With PBE, we obtain for CaCu5-type Co₅Y (-0.5% biaxial strain in the (10-10) plane) a net magnetization of 1.17 μB/atom. Measurements on unstrained Co5Y (CaCu5 type, P6/mmm) find a saturation moment per atom of 1.37 μB (1.4 K).